When a neutral Ge-on-As antisite (GeAs) in a sheet of GeAsSe (24-atom cell, from the pure elements) is calculated with PBE, the formation enthalpy is 1.0 eV. We ran SevenNet-l3i5 (machine-learned potential) on a neutral Te-on-Sb antisite (TeSb) (site 2 of 2) in SnGeSb₄Te₈ (space group C2/m) (42-atom cell, from the pure elements) (remark: doubtful: it includes the strain energy of another functional's geometry) and found that its formation enthalpy is 0.6 eV. When a neutral Zn vacancy (VZn) in CdHgZnSe₃ (space group Imm2) (30-atom cell, from the pure elements) is calculated with PBEsol, the formation enthalpy is 3.0 eV. We ran PBE+D3 on a neutral In-on-Al antisite (InAl) in ZnInAlO₄ (space group R3m) (49-atom cell, from the pure elements) (remark: doubtful: it includes the strain energy of another functional's geometry) and found that its formation enthalpy is 3.7 eV. We ran PBE on a neutral Ni self-interstitial (Niᵢ) in PtNi₂Cu₂Al₅ (space group P3m1) (30-atom cell, from the pure elements) (remark: doubtful: it includes the strain energy of another functional's geometry) and found that its formation enthalpy is -0.9 eV. We ran PBEsol on a neutral Y vacancy (VY) in YCuAs₂ (space group P4/nmm) (32-atom cell, from the pure elements) and found that its formation enthalpy is 5.0 eV. When a neutral Si vacancy (VSi) (site 5 of 8) in SnGe₃Si₈ (space group P3m1) (36-atom cell, from the pure elements) is calculated with PBEsol, the formation enthalpy is 2.5 eV. When a neutral interstitial F atom (Fᵢ) in GeSi₃O₈ (space group C2) (24-atom cell, from the pure elements) is calculated with SevenNet-l3i5 (machine-learned potential), the formation enthalpy is 0.3 eV.